First-principles data

Compound  Space group  Case  Method  Remark  Result
VTa4S8  Cm  -  r²SCAN  -  formation energy -1.17 eV/atom
SnMgP  P4/nmm  (100) surface, 8.8 Å thick film  HSE06  doubtful: it includes the strain energy of another functional's geometry  surface energy 0.48 J/m2
Ga2Ti6C  Fm-3m  (111) surface, 4.7 Å thick film  PBEsol+DMFT  -  calculated band gap 0.00 eV
Co3CuAl4  P2/m  (110) surface, 11.5 Å film  r²SCAN  -  surface energy 1.99 J/m2
Cu4Mn3Ge2  P-62m  -  SevenNet-0 (machine-learned potential)  -  bulk modulus 90 GPa
BiScSb2Se6  Cm  two-dimensional (2D) nanosheet, 2-layer-thick film  HISS  -  calculated smallest direct gap 1.260 eV; hole mass (harmonic mean over directions) 0.821 m_e
Ta3W4Mo  P4/mmm  (110) surface, 11.3 Å film  r2SCAN+SOC  -  density of states within about 0.2 eV of the Fermi level 0.649 states/eV per atom
CaLaRh2  P4/mmm  neutral Ca vacancy, 32-atom cell  PBEsol  -  density of states within about 0.4 eV of the Fermi level 0.474 states/eV per atom
SnAuAg2  P4/mmm  neutral missing tin atom, 32-atom supercell, elemental reference states  PET-OMat-S (machine-learned potential)  -  formation energy 0.74 eV
TiRu3RhAl3  P4mm  Mn substituting for Ti, 1 in 4  HISS  -  density of states within about 0.4 eV of the Fermi level 0.341 states/eV per atom; spin polarisation near the Fermi level 10.04 %; net spin moment of the cell 4.726 μB; largest spin moment on one atom 4.255 μB
AuPdCa2  P21/m  -  r²SCAN  -  volume 24.2 Å³/atom
Au4Mg5Ge  P4/mmm  (101) surface, 9.5 Å thick film  PBEsol  -  surface energy 1.14 J/m2
TiHfGe  I4/mmm  (001) surface, 22.1 Å thick film  LDA  -  density of states within about 0.2 eV of the Fermi level 0.957 states/eV per atom
HgFr2F2Cl2  I4/mmm  (100) surface, 9.9 Å thick film  r²SCAN  -  ionization energy 5.68 eV
LaB8  P6/mmm  -  HSE06  -  density of states within about 0.4 eV of the Fermi level 0.282 states/eV per atom
Sn4NiPd  P4/mmm  -  LDA  -  density of states within about 0.4 eV of the Fermi level 0.422 states/eV per atom
SnGe5Se3Te2S  Cm  -  PBEsol  -  median energy of the optical transitions 1.683 eV; energy of mixing from SnGe5Se3Te3 and SnGe5Se3S3 in the Cm structure 8.208 meV/atom
PbGe2Br6  -  neutral missing bromine atom (next to 3 Ge) in a sheet, cell size N_atoms = 27  HSE06  doubtful  net spin moment of the cell 1 μB
Ir2Sb2TeS  P21  -  r²SCAN  -  calculated band gap 0.99 eV
Hg4S2SeTe  I-42m  neutral missing tellurium atom, cell size N_atoms = 32  GW (G₀W₀@r2SCAN)  doubtful  calculated widest gap near the Fermi level 0.437 eV; calculated gap between filled and empty levels 0.437 eV
NiPtFe2  R-3m  (10-10) surface, 4.5 Å thick film  r²SCAN  -  density of states within about 0.2 eV of the Fermi level 0.730 states/eV per atom; spin polarisation near the Fermi level -58.41 %; largest spin moment on one atom 3.184 μB
LaCoIrGe2  I-4m2  neutral Ge interstitial, 25-atom cell, from the pure elements  N12  doubtful: it includes the strain energy of another functional's geometry  formation energy 2.27 eV
MgPb2SSe2  Imm2  (100) surface, 6.1 Å film  r²SCAN  -  mean distance to the nearest neighbour 2.768 Å; distance between the film's outermost nuclei 4.378 Å; shortest distance between two atoms 2.507 Å
ZnLaSi  I41md  -  r2SCAN+SOC  doubtful: it includes the strain energy of another functional's geometry  formation energy -0.71 eV/atom